Within PET-OMAD-S (machine-learned potential), HfTiAsSb (P3m1) (P3m1 atomic arrangement with 38% mixed pairs) is found to have a formation energy of -0.8 eV per atom.

CrMn8 (I4/mmm) was studied in DFT (PBEsol), where its formation energy equals 0.0 eV per atom.

Within SCAN, Ni5Al6 (Immm) is found to have a formation energy of -0.7 eV per atom.

B2Al5As4Sb3 (R3m) was studied in PET-OMat-S (machine-learned potential), where its formation energy equals 0.0 eV per atom.

Within HSE06 hybrid DFT, Ag2ZnSnSe3Te (Cm) is found to have a formation energy of -0.4 eV per atom.

Within SevenNet-l3i5 (machine-learned potential), Mg6CdAl (P4/mmm) is found to have a formation energy of 0.0 eV per atom.

MgVPO6 (Cm) was studied in DFT (PBEsol), where its formation energy equals -2.4 eV per atom.

CdPd5AlGa (I4mm) was studied in SCAN (remark: doubtful: it includes the strain energy of another functional's geometry), where its formation energy equals -0.7 eV per atom.